Computed values

compound; space group; measured; theory; formation energy [eV per atom]
IrCs₂Te₃O₁₂; C2/m; -; r2SCAN; -1.3
TcTlKBr₆; P3̄1c; -; r2SCAN+rVV10; -1.0
C₄H₁₀Cl₄MoO₂; Cc; -; r2SCAN+rVV10; -0.6
IrNiZr; P6₃/mmc; -; r2SCAN; -0.7
Cu₄IrY₅; P4/mmm; -; r2SCAN; -0.4
LaRuPd2Al4; R-3m; -; r2SCAN; -0.8
PaKCl₆; C2/m; -; r2SCAN+rVV10; -2.2
AlBiSrS₄; P2₁/m; -; r2SCAN+rVV10; -1.3
PtRu₃Y₄; Pmmm; -; r2SCAN; -0.6
Na2InCrO4; P2/m; -; r2SCAN+U; -2.1
Ga₅Mg₂; C2/m; Ga5Mg2 (I4/mmm): formation enthalpy = -69.3 kJ/mol (referred to solid Mg and solid Ga); r2SCAN; 0.0
NiCo₂Ge₂; Pmma; -; r2SCAN; -0.1